Calculated properties

formula & symmetry & case & theory & grain-interior phonon thermal conductivity parallel to a at 100 nm grain size [W/(m K)] & intragranular κ_lat along the b axis (grain size 100 nm) [W/(m K)] & lattice thermal conductivity κL of an individual 100 nm crystallite along the c axis [W/(m K)] \\
\hline
Ca2MoO5 & C2 & at a temperature of 600 K & r2SCAN & 2.5 & 1.8 & 2.7 \\
MnF2 & Pbcn & at 300 K & r2SCAN+U & 3.3 & 3.3 & 3.9 \\